Crystal & Case & Method & Remark & Net Ni growth per cycle (100 °C) [atoms/nm²] & Net Si growth per cycle (300 °C) [atoms/nm²] & Net Ni growth per cycle (400 °C) [atoms/nm²] & Net Si growth per cycle (400 °C) [atoms/nm²] \\
\hline
thermal ALD of NiSi on Ni/Si-terminated NiSi(111) from Ni(dmap)2, then Si2H6 & doses: 10 Pa for 2 s then 100 Pa for 10 s, with 5 s purges, dmap: 1-dimethylamino-2-propoxide & a mean-field microkinetic model on rev-vdW-DF2 (worse than guessing on published processes) & this model missed its lab check; the precursor already loosens a ligand as it lands; the model has no sink for the precursor's carbon, so any that stays limits growth; saturation is unsure, as dense layers rebuild the surface; no growth of NiSi, with solid SiO2 favoured; that may be false, as this functional puts deposition too far uphill & 0.00 & 0.00 & 0.00 & 0.00 \\